DFT results

One impact of a neutral 25 eV Kr atom on bare Si(100), with buckled dimers (p(2×2)) (incident along the normal, on a line that passes 1.79 Å from Si at the top and 0.84 Å from Si 1.4 Å below the top, slab at 0 K, depths below the host's highest atom, negative above it) was studied in r2SCAN molecular dynamics (remark: one trajectory, not a mean), where its gain in potential energy (at 1.3 fs) equals 0.00 eV, its gain in potential energy (at 9.8 fs) equals 0.11 eV, its gain in potential energy (at 18.5 fs) equals 0.58 eV, its gain in potential energy (at 27.2 fs) equals 1.82 eV, its gain in potential energy (at 36.3 fs) equals 4.07 eV and its gain in potential energy (at 46.3 fs) equals 6.79 eV.
Within r2SCAN molecular dynamics, the recoil ejection of F from the surface of amorphous HfO2 with 6.7 OH per nm², then modified (added HF: 0.8 per nm²) (kick along the outward normal to the F atom, which has 1 F-Hf bond to the surface and lies 0.48 Å below the highest atom, 1.19 nm² cell at 0 K, one trajectory after a recoil of 8.904 eV) (remark: the fragment may still share charge with the slab where its flight was stopped; a learned potential made the glass) is found to have a gain in potential energy (at 48.78 fs) of 5.12 eV and a gain in potential energy (at 57.78 fs) of 5.40 eV.
The recoil ejection of H2O from the surface of α-cristobalite SiO2(101) with 4.9 nm⁻² of single (non-geminal) silanols and 1.2 nm⁻² of added HCl (kick along the outward normal to the group H2O as a whole, which has 1 O-Si bond to the surface and whose O lies 1.40 Å below the highest atom, 1.63 nm² cell at 0 K, one trajectory after a recoil of 7.274 eV) was studied in r2SCAN molecular dynamics (remark: may be off, as the trajectory didn't conserve energy well), where its gain in potential energy (at 6.38 fs) equals 2.01 eV, its gain in potential energy (at 13.99 fs) equals 3.73 eV, its gain in potential energy (at 24.44 fs) equals 4.35 eV, its gain in potential energy (at 39.95 fs) equals 4.86 eV, its gain in potential energy (at 56.24 fs) equals 5.21 eV and its gain in potential energy (at 76.67 fs) equals 5.71 eV.
Within r2SCAN molecular dynamics, one impact of a neutral 25 eV Xe atom on clean (110) surface of tungsten (incident along the normal, aimed at a point 0.1 Å from the highest W atom, on a line that passes 0.10 Å from W at the top and 1.48 Å from W 2.1 Å below the top, slab at 0 K, depths below the host's highest atom, negative above it) (remark: one trajectory, not a mean) is found to have a gain in potential energy (at 76.6 fs) of 9.87 eV, a gain in potential energy (at 111.5 fs) of 13.01 eV, a gain in potential energy (at 147.4 fs) of 15.52 eV, a gain in potential energy (at 183.4 fs) of 16.79 eV, a gain in potential energy (at 225.4 fs) of 11.60 eV and a gain in potential energy (at 393.4 fs) of 9.62 eV.
Within r2SCAN molecular dynamics, one impact of a neutral 5 eV H atom on adsorbate-free amorphous Al2O3 (incident along the normal, on a line that passes 0.79 Å from O 0.6 Å below the top and 0.88 Å from Al 1.2 Å below the top, slab at 0 K, depths below the host's highest atom, negative above it) (remark: one trajectory, not a mean; a learned potential made the glass) is found to have a gain in potential energy (at 0.3 fs) of -0.03 eV, a gain in potential energy (at 2.3 fs) of -0.04 eV, a gain in potential energy (at 4.3 fs) of 0.11 eV, a gain in potential energy (at 6.4 fs) of 0.90 eV, a gain in potential energy (at 9.1 fs) of 4.17 eV and a gain in potential energy (at 10.1 fs) of 3.27 eV.